Pd4Y3 (R-3) by DFT-r2SCAN -> DOS at the Fermi level 0.39 per eV per atom